Calculated properties

Crystal; Symmetry; System; Method; Remark; Result; measured
monoclinic CaCu₆Al₆ intermetallic; C2/m; neutral Al vacancy defect (site 3 of 3), supercell of 26 atoms; r2SCAN; -; "mean radial displacement of the defect's first coordination shell (positive outward) -0.029 angstrom; maximum displacement of a host atom from its unrelaxed position 0.182 angstrom"; -
tetragonal Y₂Pt₃ZnGa₄ intermetallic; P4̄m2; neutral Zn-on-Y antisite defect, supercell of 30 atoms; r2SCAN; -; "mean radial displacement of the defect's first coordination shell (positive outward) 0.009 angstrom; maximum displacement of a host atom from its unrelaxed position 0.186 angstrom"; -
monoclinic In₄Al₂N₅As; Cm; neutral Al vacancy defect (4-fold site), 36-atom cell, μ_i = μ_i(pure element); r2SCAN; -; defect formation enthalpy ΔH_f 6.66 eV; -
orthorhombic yttrium copper selenide (Y₂CuSe); Cmcm; (100)-oriented surface, 11.6 Å thick film; HSE06; -; calculated energy gap 0.00 eV; -
Heusler NbNi₂Ga (110); Fm3̄m; 6.3 Å thick film; r2SCAN; -; specific surface energy 2.03 J/m²; -
KTl2AgH4; Imm2; -; PET-MAD-S 1.6 (machine-learned potential); -; maximum phonon frequency at Γ (simulation cell) 1250 1/cm; -
Ti3SiC; Pnma; -; PET-OMAD-S (machine-learned potential); -; volume 13.2 Å³/atom; -
orthorhombic copper nickel antimonide (Cu₃Ni₃Sb₂); Fmmm; -; MACE-MPA-0 (machine-learned potential); -; formation energy -0.01 eV atom⁻¹; -
tetragonal cesium superoxide; -; -; r2SCAN; -; "cell parameter a 4.370 angstrom; c lattice constant 7.251 angstrom; density ρ 3.954 g/cm³; mean nearest-neighbor separation 1.879 angstrom; shortest interatomic distance 1.342 angstrom"; a = 6.28 Å (C11, face-centred tetragonal cell), density = 3.77 g/cm³ (292 K, pycnometry in toluene)
tetragonal VCr₂ intermetallic; I4/mmm; (001)-oriented surface, 12.9 Å thick film; r2SCAN; doubtful; specific surface energy 2.45 J/m²; -
ErCuAl; P-62m; -; r2SCAN; -; volume 18.5 Å³/atom; -
SnZnSeTe; P63mc; -; r2SCAN+rVV10; -; "cell parameter a 4.061 angstrom; c lattice constant 16.65 angstrom; density ρ 5.455 g/cm³; mean nearest-neighbor separation 2.628 angstrom; average spacing between adjacent layers 8.325 angstrom"; -
CdI2-type zirconium ditelluride; -; Pb-on-Zr substitution, x_Pb = 5.56%; HSE06; -; density of states within about 0.4 eV of the Fermi energy 0.197 states/eV per atom; -
rhombohedral gallium aluminum selenide (GaAlSe₃); R3c; (112̄0)-oriented surface, 9.7 Å thick film; r2SCAN; doubtful: the cells may differ in a second way, such as a distortion that only some of them made, so their differences needn't come from the stated change; IP 6.05 eV; -
hexagonal Zr₃Rh₂AuAl₃ intermetallic; P6̄2m; (101̄0)-oriented surface, 12.5 Å thick film; WC; -; density of states within about 0.2 eV of the Fermi energy 0.651 states/eV per atom; -
MgHg2Zn2Te5; Imm2; -; r2SCAN; -; effective mass of electrons 0.08 m0; -